Within MACE-MPA-0 (machine-learned potential), the (11-20) surface of CoPd (space group P-6m2) (6.6 Å film) is found to have a surface formation energy of 1.62 J m⁻². A neutral O vacancy (site 2 of 2) in Na2TaNbO6 (space group R3) (40-atom cell) was studied in PBE (remark: doubtful: the moment doesn't fit the electron count, so bands are partly filled on this k-mesh), where its calculated widest band gap in the vicinity of the Fermi level equals 1.946 eV and its calculated energy gap between occupied and unoccupied states equals 0.000 eV. a C11b WSi2(001) slab (7.8 Å thick) was studied in PBE (remark: doubtful: it includes the strain energy of another functional's geometry), where its surface formation energy equals 2.46 J m⁻². Within PBE, the (11-20) surface of PdZn (space group R-3m) (4.2 Å film) is found to have an electron work function of 4.38 eV.